Calculated properties

We ran EAM (force field) on Fe3CoPdNi7 (space group Pmm2, orthorhombic) (+0.75% biaxial strain parallel to (001)) and found that its volume is 11.5 Å³/atom.

We ran PBEsol on ordered Hf0.5Ti0.5N (space group P-6m2, hexagonal) (in the HfZrN2 lattice) and found that its mean NN distance is 2.253 angstrom and its average Ti-site bond length (6 nearest neighbors) is 2.243 angstrom.